DFT results

## monoclinic ordered Rb1.5K0.5CuAs in Pm, at the lattice parameters of Rb3KCu2P2
BEEF-vdW results
remark: doubtful
directionally averaged hole effective mass (harmonic mean): 2.023 m0

## orthorhombic Pt3Cu3Al2 in Pmmm
rev-vdW-DF2 results
DOS near E_F (about ±0.2 eV): 0.241 states/eV per atom